crystal  space group  method  K_0 [GPa]
orthorhombic Cd2HgTe3  Cmc2_1, no. 36  r²SCAN+rVV10  43
cubic Cu7Li9Te8  F-43m, no. 216  r²SCAN+rVV10  55
orthorhombic Sn3Hf2Sc3  Cmcm, no. 63  DFT-r2SCAN  95
orthorhombic GaGd  Cmcm, no. 63  DFT-r2SCAN  67